Calculated properties

Within PBEsol, Ti₂MnFe in P4/mmm (P4/mmm atomic arrangement with 33% mixed pairs) is found to have an energy relative to the ordered Fm3̄m structure of -3.203 meV/atom.
Ti2MoRh in P4/mmm (P4/mmm order with 67% unlike pairs) was studied in RPA@r²SCAN, where its energy relative to the ordered Fm3̄m structure equals -20.07 meV/atom.